Calculated properties

CSi (space group P63mc, No. 186), wurtzite, (0001)[2-1-10] shear, all other stress components relaxed; RPBE (remark: the same calculation in r2SCAN missed its lab check); theoretical shear strength at the first true-stress peak: 31.2 GPa